crystal & case & method & remark & isotropic hyperfine coupling constant A$_{iso}$ of the 29Si nucleus with the most spin density, charge state 0 [MHz] \\
\hline
C at the Si site with added H near the SiO$_2$/Si(001) interface, interface structure 3 & d$_{int}$ = 3.6 Å (in Si, from interface #1) & DFT-HSE06 & one site in one model; this method missed its lab check & -197.1 \\
N vacancy with added H and F near the interface of Si3N4 on Si(001) & d$_{int}$ = 0.1 Å (in Si, from interface #1) & DFT-HSE06 & one site in one model; this method missed its lab check & -245.0 \\